Computed values

Q: What does HSE06 give for Cs3YF6 (space group P21/c)?
A: The theoretical lowest direct bandgap is 8.35 eV and the theoretical SOC-corrected band gap is 8.30 eV.

Task: estimate the r2SCAN+U+rVV10 result for CsZnMnCl5 (space group C2/c).
Answer: electric field gradient V_zz at Cs 6.73 ×10²¹ V/m², EFG asymmetry parameter η at the Cs site 0.16, Cs NQCC (absolute value) 0.558 MHz, highest ν_NQR(Cs) 0.119 MHz, electric field gradient V_zz at Zn -1.04 ×10²¹ V/m² and EFG asymmetry parameter η at the Zn site 0.51

Task: estimate the r2SCAN result for InNi₆Sc₁₃ (space group R3̄m).
Answer: mean Bader basin volume V_Bader of Sc 14.0 Å3, mean Bader basin volume V_Bader of Ni 24.3 Å3 and mean Bader basin volume V_Bader of In 40.9 Å3

Q: What does r2SCAN+rVV10 give for Fr4AuCl3 (space group Cmmm)?
A: The density-of-states mass of conduction electrons is 0.99 m₀, the effective conduction band density of states (300 K) is 2.5e+19 cm^-3, the spacing of the two lowest CBs is 0.59 eV, the hole effective mass is 3.0 m₀, the m_dh* is 3.7 m₀ and the VB effective density of states at 300 K is 1.8e+20 cm^-3.

Task: estimate the r2SCAN result for InB4O7 (space group Pmn21).
Answer: nearest-neighbour B–O distance 1.41 Å and nearest-neighbour In–O distance 2.22 Å

Q: What does r2SCAN give for CaCu₃P₄O₁₄ (space group P2₁/c)?
A: The theoretical band gap E_g is 0.99 eV.

Task: estimate the r2SCAN+rVV10 result for RbAg2ReCl8 (space group P-1).
Answer: theoretical band gap E_g 0.00 eV

Q: What does r2SCAN give for Ir₅MnTi₆ (space group Cmmm)?
A: The magnitude of the Mn spin magnetic moment with spin-orbit coupling is 0.98 μB.

Task: estimate the r2SCAN result for AgK₄Rb₃F₈ (space group C2/m).
Answer: electric field gradient V_zz at Ag 4.67 ×10²¹ V/m² and EFG asymmetry parameter η at the Ag site 0.36

Q: What does r2SCAN+rVV10 give for Na₂SbBr₅ (space group C2)?
A: The m_e* along b is 0.12 m₀, the electron effective mass m_e* along the c direction is 15 m₀ and the conduction-band effective mass along the bc-plane normal is 45 m₀.

Q: What does r2SCAN+rVV10 give for Cs₆Cl₅ (space group C2/m)?
A: The mean Bader basin volume V_Bader of Cs is 44.7 Å3 and the mean Bader basin volume V_Bader of Cl is 40.5 Å3.

Q: What does r2SCAN+rVV10 give for C₂₆H₂₂Cu₃N₈O₁₀ (space group P1̄)?
A: The VB effective density of states at 300 K is 3.3e+20 cm^-3, the VB1–VB2 splitting in the spin channel of the VBM is 0.07 eV and the splitting between the highest spin-up and highest spin-down valence states is 0.00 eV.

Task: estimate the r2SCAN result for K2TlZn2F7 (space group I4/mmm).
Answer: mean Bader basin volume V_Bader of K 19.1 Å3, mean Bader basin volume V_Bader of Tl 23.8 Å3, mean Bader basin volume V_Bader of Zn 8.4 Å3 and mean Bader basin volume V_Bader of F 13.9 Å3

Q: What does r2SCAN give for AgPd₂Co (space group P4/mmm)?
A: The real part of the dielectric function at 633 nm is -15 and the ε_2 at 633 nm is 20.

Q: What does r2SCAN give for Mg6Ag5 (space group Immm)?
A: The 44 component of the elastic stiffness tensor in Voigt notation is 31.3 GPa, the 55 component of the elastic stiffness tensor in Voigt notation is 15.3 GPa and the 66 component of the elastic stiffness tensor in Voigt notation is 36.2 GPa.

Q: What does r2SCAN give for Rh₂Si (space group Pnma)?
A: The interband contribution to ε_2 at 3 eV is 14 and the interband contribution to ε_2 at 5 eV is 8.0.